| Formula | Case | Theory | Remark | Log10 of the reaction probability per collision from the gas (300 °C, if the layer doesn't block it) |
|---|---|---|---|---|
| formation of 2 O* from surface-bound O₂ on the (111) facet of Rh with 1.3 Cp rings per nm² already adsorbed | 1.57 nm² surface supercell | harmonic transition-state theory on rev-vdW-DF2 | this method missed its lab check on clean surfaces' barriers; any barrier to entering the layer is left out | 0.0 |
| the reaction Ru(C2H5)Cp(CO)2* → Ru(cyclo[CCHCHCHCH])(C2H5)(CO)2* + H* on Ru(0001) precovered with 3.1 C2H5 per nm² | 1.59 nm² cell | harmonic transition-state theory on RPBE//rev-vdW-DF2 | may be too fast, as any rise to the separated fragments isn't counted | -15.7 |
| *CH₃OH → *CH₃O + *H on Mo(110) predosed with fluorine to 7.1 atoms nm⁻² | 1.12 nm² surface supercell | harmonic transition-state theory on optB88-vdW//rev-vdW-DF2 | the same calculation in rev-vdW-DF2 missed its lab check on clean surfaces' barriers; the barrier may be too high, as the path starts above the reactants' lowest state; the layer rearranges into a higher form than its reference, and a lower one may exist; any barrier to entering the layer is left out | -0.3 |
| O₂(ads) → 2 O(ads) on Ir(111) with 9.7 preadsorbed O atoms per nm² | 1.03 nm² surface supercell | harmonic transition-state theory on rev-vdW-DF2 | this method missed its lab check on clean surfaces' barriers; the barrier may be too high, as the path starts above the reactants' lowest state; the layer rearranges into a higher form than its reference, and a lower one may exist; the search may have missed a lower arrangement of the layer; any barrier to entering the layer is left out | -2.9 |
| splitting of Al(C₂H₅)₃* into Al(C₂H₅)₂* and C₂H₅* on the aluminum-terminated (001) face of theta-CuAl₂ after preadsorption of 8.2 chlorine atoms per square nanometer | 1.46 nm² surface supercell | harmonic transition-state theory on rev-vdW-DF2 | this method missed its lab check on clean surfaces' barriers; the surface itself rearranges; any barrier to entering the layer is left out; may be too fast, as any rise to the separated fragments isn't counted | -5.6 |